formula, system, theory, remark, result
dissociation step *CH3OH → *CH3 + *OH on F/Ir(211) with 12.8 F atoms per nm² already on the surface, simulation cell of 1.09 nm² in the surface plane, harmonic transition-state theory on optB88-vdW//rev-vdW-DF2, "the same calculation in rev-vdW-DF2 missed its lab check on clean surfaces' barriers; the barrier may be far too high, as the path may not begin at the reactant's lowest pose; any barrier to entering the layer is left out", "log10 of the reaction probability per collision from the gas (300 °C, if the layer doesn't block it) -5.7"
MoOCl4* → MoCl4* + O* on Mo(321) precovered with 5.4 Si/nm², simulation cell of 1.11 nm² in the surface plane, harmonic transition-state theory on r2SCAN+rVV10//rev-vdW-DF2, "the same calculation in rev-vdW-DF2 missed its lab check on clean surfaces' barriers; the barrier may be too high, as the path starts above the reactants' lowest state; may be too fast, as any rise to the separated fragments isn't counted; further bonds break past the saddle", log10 of the reaction probability per collision from the gas (300 °C) 0.0
reaction Ru(C6H6)(chd)* → Ru(chd)* + C6H6* on Ru(10-15) precovered with 1.2 chd per nm², "1.69 nm² cell, chd: 1,3-cyclohexadiene", harmonic transition-state theory on r2SCAN+rVV10//rev-vdW-DF2, "the same calculation in rev-vdW-DF2 missed its lab check on clean surfaces' barriers; DFT didn't follow the whole path; may be too fast, as any rise to the separated fragments isn't counted", "log10 of the reaction probability per collision from the gas (300 °C, if the layer doesn't block it) 0.0"
the reaction AlH3(N(CH3)3)* → AlH2(N(CH3)3)* + H* on Rh(111) precovered with 1.3 hfac per nm², "1.57 nm² cell, hfac: hexafluoroacetylacetonate", harmonic transition-state theory on rev-vdW-DF2, "this method missed its lab check on clean surfaces' barriers; may be too fast, as any rise to the separated fragments isn't counted", "log10 of the reaction probability per collision from the gas (300 °C, if the layer doesn't block it) 0.0"